Na4 O3 (space group P2/m)
functional: r2SCAN+rVV10
volume: 14.4 Å^3/atom